First-principles data

[rev-vdW-DF2] elementary step Rh(acac)3* + O* → Rh(acac)2* + CH₃C(O)₂CHC(CH₃)O* (acac = acetylacetonate) on Rh(100), acac: acetylacetonate (remark: this method puts whole depositions too far uphill): reaction energy (each species adsorbed separately) = -1.20 eV
[G0W0@ωB97X-D3(BJ)//ωB97X-D3(BJ)] gaseous SiMe(OMe)2, name: dimethoxo(methyl)silicon (remark: not checked against measurements): binding energy of occupied level 13 (counted from the highest, with levels of like energy grouped) = 15.9 eV, binding energy of occupied level 14 (counted from the highest, with levels of like energy grouped) = 16.4 eV, binding energy of occupied level 15 (counted from the highest, with levels of like energy grouped) = 17.7 eV, binding energy of occupied level 16 (counted from the highest, with levels of like energy grouped) = 22.3 eV, binding energy of occupied level 17 (counted from the highest, with levels of like energy grouped) = 22.4 eV, binding energy of occupied level 18 (counted from the highest, with levels of like energy grouped) = 23.1 eV
[r2SCAN+rVV10] stibnite (antimony trisulfide), Rh incorporated on the Sb sublattice (Rh_{Sb}), Wyckoff position 4c, coordinated by 5 S at an average distance of 2.70 Å (remark: this charge state isn't settled): distance from the Rh atom to its nearest neighbour, S (charge -2) = 2.34 Å, displacement of the Rh atom from the lattice site (charge -2) = 0.37 Å, distance from the Rh atom to its nearest neighbour, S (charge -4) = 2.34 Å, displacement of the Rh atom from the lattice site (charge -4) = 0.42 Å
[r2SCAN + defect scattering theory] CoSi [P213], P on Si's site near Si on Co's site (remark: not checked against measurements; only the initial slope, as a whole at.% may add far less; another form has nearly the same energy; may not be converged with the cell's size): residual resistivity in the dilute limit = 4190 μΩ cm per at.%
[HSE06 on r2SCAN+rVV10 geometries] tetragonal (P42/nmc) ZrO2 with uncompensated vacancies on 1.56% of the O sites, clamped to the polar phase's (001) plane at -2% biaxial strain, in its own lowest orientation, Zr32O63 cell (remark: not checked against measurements): highest filled level relative to the polar Pca21 film's (aligned at the anions) = 0.29 eV, lowest empty level relative to the polar Pca21 film's (aligned at the anions) = 0.13 eV
[TASK on r2SCAN geometries] In2O3 (Ia-3) with Te on 3.12% of the In sites (9.5×10²⁰ cm⁻³), periodic array of neutral dopants, site beside 6 O, at the undoped r2SCAN lattice, site symmetry 3, no spin-orbit coupling (remark: not checked against measurements; another form is close in energy, and other methods may prefer it): Fermi level above the conduction band edge (undoped host with as many electrons in rigid bands) = 1.110 eV, density of states at the Fermi level (undoped host with as many electrons in rigid bands) = 1.6e+21 per eV per cm³
[r2SCAN+rVV10 on r2SCAN geometries] Mo (molybdenum) [Im3̄m, no. 229], (100) cleavage through a layer of substitutional Au on Mo sites, gold sheet concentration 2.52/nm², equivalent to 1 in every 4 primitive planar cells, neutral supercell, split at an interlayer distance of 1.58 Å (remark: not checked against measurements; r2SCAN probably overstates the clean faces' magnetism): change in the rigid work of separation per Au atom (from the pure crystal's) = -2.88 eV, peak traction (in rigid separation, estimated at r2SCAN's peak opening) = 38.5 GPa, relative change in the peak traction (from the pure crystal's, estimated at r2SCAN's peak opening) = -13.7 %
[HSE06 on r2SCAN geometries] ZnSe (zinc selenide) [F4̄3m, no. 216], As_Se substitutional defect at a 30° Shockley partial with Zn core, Burgers vector 1/6⟨112⟩, line along ⟨110⟩, glide plane (111), core structure: glide set, unreconstructed, one defect per 16.0 Å of line (remark: not checked against measurements): most stable charge state (at the core, Fermi level at mid-gap) = -1 e, most stable charge state (in the bulk, Fermi level at mid-gap) = -1 e, transition level above the bulk valence band (0/-1, in the bulk) = 0.53 eV
[RPBE//rev-vdW-DF2] formation of Ni(PF₃)₃* and PF₃* from Ni(PF₃)₄* on the Al/Ni-terminated (110) facet of NiAl already carrying 21.9 Ni adatoms per nm², surface cell area 1.64 nm² (remark: the program warned about an electronic state; only an estimate, as no saddle converged; further bonds break past the saddle): energy of the transition state relative to the gas-phase reactant = 1.73 eV, energy of the transition state less that on the clean surface, both relative to the gas = 0.07 eV
[r2SCAN meta-GGA] Pt₂Al₃ [P3̄m1, no. 164], freestanding 0.8-nm-thick (101̄0)-oriented thin film, 7-atomic-layer slab, Al termination on both surfaces, 300 K, current ∥ [12̄10], atomic-sphere projection: share of the ballistic conductance (layer 1 from the top, Al) = 5.7 %, share of the ballistic conductance (layer 2 from the top, Al/Pt) = 21.5 %, share of the ballistic conductance (layer 3 from the top, Al/Pt) = 21.7 %, share of the ballistic conductance (layer 4 from the top, Al) = 2.2 %
[HSE06 on r2SCAN geometries] ZnS [F-43m], Cl on S's site at the S core of the 30° Shockley partial, Burgers vector 1/6⟨112⟩, line along ⟨110⟩, glide plane (111), core structure: glide set, unreconstructed, one defect per 15.2 Å of line (remark: the same calculation in r2SCAN missed its lab check in Si; includes the potential of a charged line, which depends on the cell): binding energy to the dislocation (positive if they attract, charge +1) = 1.44 eV
[rev-vdW-DF2] Si2H6 adsorbed on Si-terminated IrSi(011) (axes b < a < c) precovered with 4.4 PF3 per nm², surface cell area 1.57 nm²: longest Si-H bond length within the adsorbate = 1.50 Å, Si-Si bond length within the adsorbate = 2.35 Å
[HISS] Si vacancy near the Si₂N₂O/Si(001) interface, distance to interface 2: 2.1 Å, within Si, site coordination: 4 Si, Fermi level: Si VBM, reference phase: Si (remark: one site in one model; not checked against measurements): formation energy (charge +2) = 1.75 eV, formation energy (charge +1) = 1.64 eV, formation energy (charge 0) = 2.14 eV, formation energy (charge -1) = 3.50 eV
[HISS] HfO2/SiO2 on Si(110), Si dangling bond (backed by three Si, a centre of the Pb family) with added H near the interface, 0.6 Å into the Si from interface 4, the lower (110) face of Si against SiO2 (remark: one site in one model; a lower structure may be missing; the same calculation in HSE06 missed its lab check): binding energy (positive if bound) relative to a free H atom (charge 0 before and after) = 3.48 eV, binding energy (positive if bound) relative to a free H atom (Fermi level at the VBM of Si) = 3.41 eV, binding energy (positive if bound) relative to a free H atom (Fermi level at mid-gap of Si) = 3.48 eV, binding energy (positive if bound) relative to a free H atom (Fermi level at the CBM of Si) = 3.31 eV
[LC-ωPBE-D3(BJ)/SMD//B3LYP-D4] Si-N bond breaking in silicon nitride (modeled by the cluster Si(NHSiH₃)(NH₂)₂-NH₂) by an aqueous etchant of HF plus HCl, associative mechanism, 3 additional explicit waters, preformed etchant complex at 1 mol/L (remark: this method missed its lab check; ωB97M-V's Si-N barriers are far below those from measured etch rates): Gibbs energy barrier at 25 °C (largest rise from the reactants or any minimum reached first) = 36.2 kJ/mol, log10 of the Eyring rate per bond in s⁻¹ (25 °C, 1 mol/L of preassociated etchant) = 6.5
[HSE06 on r2SCAN+rVV10 geometries] Ce-substituted Pca2₁ ZrO₂, 12.5% of cation sites, (001) film, in-plane biaxial strain 0%, a single quasi-random Zr₂₈Ce₄O₆₄ configuration, best (lowest) unconstrained path found for reversing P in 32 f.u.: calculated band gap (at the transition state) = 3.99 eV
[r2SCAN meta-GGA] wurtzite AlN with Y on 8.33% of the cation sites, (0001) film at -1% biaxial strain, one quasi-random Al44Y4N48 cell, uniform polarization reversal through the layered hexagonal structure: spontaneous polarization (half the charge switched along c) = 131.7 μC/cm²
[HSE06 hybrid DFT] interstitial H near the interface of SiO2 on 4H-SiC(1-100), 1.8 Å into the amorphous SiO2 from interface 2, bonded to 1 O at charge +1, bonded to 1 C at charge -1, Fermi level at the VBM of 4H-SiC, against H2 molecules (remark: one site in one model; not checked against measurements): formation energy (charge +1) = -0.95 eV
[r2SCAN meta-GGA] interstitial Zr solute atom in hydrogen-containing amorphous silicon nitride (SiN:H, 20% H), charge state +4, averaged over the lowest-energy site in each cell (remark: the glass is a bond-switching model): Bader charge of Zr = 2.44 e, net spin moment = 0.0 μB
[HSE06 ΔSCF on r2SCAN geometries] amorphous Ga-Zn oxide (Ga:Zn = 1:5), O atom (neighbours Zn at 1.92 Å (which has 4 O), Zn at 1.94 Å (4 O), Zn at 1.99 Å (4 O), Zn at 2.03 Å (4 O)), defect-free, quenched sample 6 (remark: not checked against measurements; a learned potential made the glass): core-level O 1s binding-energy shift (relative to its element's mean in the defect-free film) = 0.40 eV
[r2SCAN+rVV10 on r2SCAN geometries] rearranged form of amorphous Al2O3 with OH, recoil ejection of Al from the surface, kick along the outward normal to the Al atom, which has 4 Al-O bonds to the surface and lies 3.04 Å below the highest atom, 1.11 nm² cell at 0 K (remark: not checked against measurements; a learned potential made the glass): frozen-atom removal energy (to take neutral Al far away with every atom frozen) = 17.01 eV
[HSE06 hybrid DFT] wurtzite GaN [P63mc], Pt on Ga's site, charge -1, spin 1, about C3v symmetry, nucleus: Pt with 4 N at 2.09 to 2.18 Å, part of the defect and with the most spin (remark: transition-metal guests' couplings missed their lab check; the orbital term is left out, and may be large): axial ¹⁹⁵Pt hyperfine coupling b (A∥ = a + 2b) = -83.4 MHz
[r2SCAN meta-GGA] MgZn₃Se₄ [P4̄3m, no. 215], Cr incorporated on the Mg sublattice (Cr_{Mg}), ordered phase of the alloy: distance from the Cr atom to its nearest neighbour, Se (charge -1) = 2.55 Å, displacement of the Cr atom from the lattice site (charge -1) = 0.01 Å
[r2SCAN meta-GGA] amorphous In-Ga-Zn oxide (In:Ga:Zn = 1:2:1), O atom (bonded to 1 Ga and 2 Zn; 2.97 Å from the defect) at an O vacancy (charge 0; the missing O was bonded to 2 Ga and 2 Zn; nearest metals Ga at 1.3 Å, Zn at 1.8 Å, Zn at 2.0 Å, Ga at 2.4 Å and Ga at 3.2 Å) (remark: not checked against measurements; a learned potential made the glass; includes a lasting rearrangement of the glass; with the core hole its sign may differ): initial-state O 1s binding-energy shift (relative to its element's mean in the defect-free film) = 0.25 eV, initial-state O 1s binding-energy shift (relative to the same atom without the defect) = 0.17 eV
[DD-PBE0 on HSE06 geometries] ZrSiO₄ (zirconium silicate) [I4₁/amd, no. 141], Y-N pair (Y_{Zr}–N_{O}), charge 0, spin 1, about Cs symmetry, nucleus: O with 1 Si at 1.62 Å, 1 Zr at 2.20 Å and 1 Y at 2.27 Å, 2.7 Å from the atom with the most spin: isotropic ¹⁷O hyperfine coupling a = -4.58 MHz, axial ¹⁷O hyperfine coupling b (A∥ = a + 2b) = -1.54 MHz, quadrupole coupling eQVzz/h of ¹⁷O = -2.96 MHz, net spin on the atom (in its Voronoi cell) = 0.018 electrons
[LAK on r2SCAN geometries] a-InGaZnO (In:Ga:Zn = 1:3:6), O atom (bonded to 2 Ga and 1 Zn at 1.83 to 1.93 Å), melt-quench model no. 5, without defects (remark: such values missed their lab check; a learned potential made the glass): quadrupole coupling C_Q of ¹⁷O = 4.43 MHz
[rev-vdW-DF2] reaction Ti(CH3CH(CH3)O)2* → Ti(CH3CH(CH3)O)(CH3C(CH3)O)* + H* on Si/Ti-terminated Ti5Si3(0001) (remark: this method puts whole depositions too far uphill; the program warned about an electronic state): reaction energy (each species adsorbed separately) = -1.14 eV
[rev-vdW-DF2//r2SCAN+rVV10] β-ZrF₄(100) surface, reaction Zr* + 4 F* + 2 CH3CN(g) → Zr vacancy + ZrF4(CH3CN)2(g) at a top Zr atom (originally bonded to 6 F), 1.54 nm² surface cell (remark: not checked against measurements): overall reaction energy per atom removed = 1.45 eV
[r2SCAN+rVV10] α-cristobalite SiO₂(101) with a single-silanol density of 4.9 nm⁻², band of the torsion of OH bonded to Hf (one mode per cell) at the reacting site before the step Hf-O-H* + SiH(NMe2)3 → Hf-O-SiH(NMe2)2* + HNMe2 (earlier: HfCl4 binds at O-H and loses Cl as HCl, then H2O replaces the grafted group's Cl with OH, releasing HCl (three times)), cell area 1.6 nm² (remark: less sure, as it couples to atoms that were held): share of the named motion in the band = 76 %
[transition-state theory with Eckart tunneling on CCSD(T)//ωB97X-D3(BJ)] the gas-phase protolysis IrCl(CO)3 + HI → IrI(CO)3 + HCl (remark: the same calculation in ωB97M-V missed its lab check on rates; its basis overbinds saddles with such heavy atoms, so the barrier is probably too low): log10 of the rate constant in cm³ molecule⁻¹ s⁻¹ (100 °C, high-pressure limit) = -16.9, log10 of the rate constant in cm³ molecule⁻¹ s⁻¹ (200 °C, high-pressure limit) = -16.2, log10 of the rate constant in cm³ molecule⁻¹ s⁻¹ (300 °C, high-pressure limit) = -15.7, log10 of the rate constant in cm³ molecule⁻¹ s⁻¹ (400 °C, high-pressure limit) = -15.3
[PBEsol on rescaled r2SCAN geometries] Pd (palladium) [Fm3̄m, no. 225], He–vacancy complex, He in 12-fold Pd coordination (remark: not checked against measurements; run without spin, though r2SCAN would give the crystal moments): binding energy of interstitial He to the vacancy (positive if they attract, without zero-point energy) = 2.71 eV, binding energy of interstitial He to the vacancy (positive if they attract, with zero-point energy from r2SCAN) = 2.73 eV
[r2SCAN with spin–orbit coupling + a Boltzmann size-effect model] tetragonal molybdenum monoboride, no grain boundaries, completely diffuse surface scattering, orientation average (remark: not checked against measurements; its bulk resistivity comes from a calculation that missed its lab check): thin-film resistivity at 295 K (5 nm thick) = 24.4 μΩ cm, thin-film resistivity at 295 K (10 nm thick) = 19.1 μΩ cm, thin-film resistivity at 295 K (20 nm thick) = 16.4 μΩ cm, thin-film resistivity at 295 K (50 nm thick) = 14.8 μΩ cm